{"formula": "Ba5Pd2Sn", "sg": "Fmmm", "case": "neutral Pd vacancy (site 2 of 2), cell size N_atoms = 32", "xc": "DFT-PBEsol", "remark": "doubtful: the moment doesn't fit the electron count, so bands are partly filled on this k-mesh", "total magnetization of the cell [μB]": 0.867, "largest atomic spin magnetic moment [μB]": 0.022}
{"formula": "InMnVF6", "sg": "P312", "case": "neutral F vacancy, cell size N_atoms = 27", "xc": "DFT-r2SCAN", "total magnetization of the cell [μB]": 22, "largest atomic spin magnetic moment [μB]": 4.407}
{"formula": "Y6UO12", "sg": "R-3", "case": "neutral interstitial Li, cell size N_atoms = 38", "xc": "GAM", "total magnetization of the cell [μB]": 1, "largest atomic spin magnetic moment [μB]": 0.598}
{"formula": "ScBi3O6", "sg": "P21/c", "case": "Pb dopant on a Bi site (6-fold site), site fraction 1/12", "xc": "GAM", "total magnetization of the cell [μB]": 0.999, "largest atomic spin magnetic moment [μB]": 0.241}
{"formula": "wolframite-type gallium orthotantalate", "sg": "P2/c", "case": "La dopant on a Ta site, site fraction 1/8", "xc": "r2SCAN+rVV10", "total magnetization of the cell [μB]": 2, "largest atomic spin magnetic moment [μB]": 0.428}
{"formula": "Cu2CoCrO4", "sg": "C2/m", "case": "V substituting for Cr, 1 in 4", "xc": "GAM", "total magnetization of the cell [μB]": 1, "largest atomic spin magnetic moment [μB]": 2.904}
{"formula": "Li6CoO4", "sg": "P42/nmc", "case": "S dopant on an O site, site fraction 1/16", "xc": "AM05+U", "total magnetization of the cell [μB]": 12, "largest atomic spin magnetic moment [μB]": 2.615}
{"formula": "CaIn2O4 (calcium indium oxide)", "sg": "Cmcm", "case": "neutral Ca vacancy, cell size N_atoms = 28", "xc": "DFT-PBEsol", "total magnetization of the cell [μB]": 2, "largest atomic spin magnetic moment [μB]": 0.521}
{"formula": "monoclinic indium orthoniobate", "case": "Cu dopant on an In site, x_Cu = 25%", "xc": "WC", "total magnetization of the cell [μB]": 2, "largest atomic spin magnetic moment [μB]": 0.831}
{"formula": "AgVF6", "sg": "C2/m", "case": "neutral V vacancy, 32-atom cell", "xc": "DFT-r2SCAN", "total magnetization of the cell [μB]": 3.001, "largest atomic spin magnetic moment [μB]": 0.507}
{"formula": "ZrO2 (zirconium(IV) oxide)", "sg": "C2/m", "case": "neutral Zr vacancy (site 2 of 2), cell size N_atoms = 36", "xc": "SCAN+rVV10", "total magnetization of the cell [μB]": 4, "largest atomic spin magnetic moment [μB]": 0.710}
{"formula": "Na2MoF6", "sg": "P-31m", "case": "neutral F interstitial, 27-atom cell", "xc": "r2SCAN+D3(BJ)-ATM", "remark": "doubtful: the moment doesn't fit the electron count, so bands are partly filled on this k-mesh", "total magnetization of the cell [μB]": 2.787, "largest atomic spin magnetic moment [μB]": 1.232}
{"formula": "CsGeO6I", "sg": "P312", "case": "neutral F interstitial, 27-atom cell", "xc": "DFT (LDA)", "total magnetization of the cell [μB]": 1, "largest atomic spin magnetic moment [μB]": 0.397}
{"formula": "bridgmanite (magnesium metasilicate)", "sg": "Pnma", "case": "Fe dopant on a Mg site, site fraction 1/8", "xc": "MVS", "total magnetization of the cell [μB]": 3.995, "largest atomic spin magnetic moment [μB]": 3.625}
{"formula": "Ag2MnF6", "sg": "C2/m", "case": "Hg dopant on an Ag site, site fraction 1/6", "xc": "DFT (LDA)", "total magnetization of the cell [μB]": 10, "largest atomic spin magnetic moment [μB]": 3.749}
{"formula": "La2PbTiO6", "sg": "R3", "case": "P substituting for O (site 1 of 2), 1 in 24", "xc": "WC", "total magnetization of the cell [μB]": 1, "largest atomic spin magnetic moment [μB]": 0.445}
{"formula": "TiSn2O6", "sg": "P42/mnm", "case": "F dopant on an O site (site 2 of 2), site fraction 1/24", "xc": "DFT-PBEsol", "total magnetization of the cell [μB]": 0.926, "largest atomic spin magnetic moment [μB]": 0.182}
{"formula": "delafossite LaCuO2", "sg": "R-3m", "case": "Se substituting for Cu, 1 in 8", "xc": "DFT-r2SCAN", "total magnetization of the cell [μB]": 1}
{"formula": "Cs3H2Br", "sg": "P-3m1", "case": "neutral H vacancy, 24-atom cell", "xc": "DFT-PBEsol", "total magnetization of the cell [μB]": 1.001, "largest atomic spin magnetic moment [μB]": 0.015}
{"formula": "chalcopyrite silver indium disulfide", "sg": "I-42d", "case": "Ta dopant on an Ag site, site fraction 1/10", "xc": "DFT-PBEsol", "remark": "doubtful: the moment doesn't fit the electron count, so bands are partly filled on this k-mesh", "total magnetization of the cell [μB]": 0.995, "largest atomic spin magnetic moment [μB]": 0.371}
{"formula": "In2Ga2Al3P7", "sg": "R3m", "case": "neutral P vacancy (site 4 of 7), cell size N_atoms = 42", "xc": "TM", "remark": "doubtful", "total magnetization of the cell [μB]": 0.333, "largest atomic spin magnetic moment [μB]": 0.044}
{"formula": "CaZn7O8", "sg": "P3m1", "case": "Li dopant on a Zn site (site 1 of 3), x_Li = 14.3%", "xc": "PBEsol+D3(BJ)", "remark": "doubtful", "total magnetization of the cell [μB]": 0.006, "largest atomic spin magnetic moment [μB]": 0.001}
{"formula": "LiBr (lithium bromide)", "sg": "F-43m", "case": "neutral Li vacancy, cell size N_atoms = 54", "xc": "DFT-r2SCAN", "total magnetization of the cell [μB]": 1, "largest atomic spin magnetic moment [μB]": 0.149}
{"formula": "CuZn2P2O8", "sg": "P-1", "case": "Ga substituting for Zn, 1 in 4", "xc": "LDA+U", "total magnetization of the cell [μB]": 1, "largest atomic spin magnetic moment [μB]": 0.407}
{"formula": "KTaO3 (potassium metatantalate)", "sg": "C2/m", "case": "neutral O vacancy (site 2 of 3), cell size N_atoms = 30", "xc": "GAM", "total magnetization of the cell [μB]": 0.000, "largest atomic spin magnetic moment [μB]": 0.475}
{"formula": "montroydite (HgO)", "sg": "Pnma", "case": "Au substituting for Hg, 1 in 16", "xc": "PBEsol+SOC", "total magnetization of the cell [μB]": 0.941, "largest atomic spin magnetic moment [μB]": 0.340, "maximum absolute local orbital moment [μB]": 0.076}
{"formula": "In6Ga2P3As5", "sg": "P1", "case": "neutral As vacancy (site 2 of 5), cell size N_atoms = 32", "xc": "BEEF-vdW", "remark": "doubtful", "total magnetization of the cell [μB]": 0.223, "largest atomic spin magnetic moment [μB]": 0.027}
{"formula": "Ti3RuCu2", "sg": "P4/mmm", "case": "neutral Ru vacancy, cell size N_atoms = 24", "xc": "HSE12", "remark": "doubtful", "total magnetization of the cell [μB]": 10.12}
{"formula": "24R-carborundum", "case": "Re dopant on a Si site (site 6 of 8), x_Re = 12.5%", "xc": "r2SCAN+D3(BJ)", "remark": "doubtful: the moment doesn't fit the electron count, so bands are partly filled on this k-mesh", "total magnetization of the cell [μB]": 0.816, "largest atomic spin magnetic moment [μB]": 0.308}
{"formula": "Ag2CdSiS4", "sg": "Pmn21", "case": "W substituting for Cd, 1 in 4", "xc": "r2SCAN+rVV10", "total magnetization of the cell [μB]": 2, "largest atomic spin magnetic moment [μB]": 1.004}
{"formula": "Sc3GaAl2N6", "sg": "P3m1", "case": "C dopant on a N site (site 6 of 6), site fraction 1/18", "xc": "DFT-r2SCAN", "total magnetization of the cell [μB]": 1, "largest atomic spin magnetic moment [μB]": 0.510}
{"formula": "UO2", "sg": "Fm-3m", "case": "neutral O vacancy, 24-atom cell", "xc": "DFT-PBEsol", "total magnetization of the cell [μB]": 16.03, "largest atomic spin magnetic moment [μB]": 2.032}